Computed values

Task: estimate the HISS result for In4NAs3 [P3m1] (at 4.5 GPa).
Answer: volume 23.1 Å³ per atom

Task: estimate the PET-OMat-S (machine-learned potential) result for GaAl2As3 [Imm2] (pressurized to 2 GPa).
Answer: volume 23.0 Å³ per atom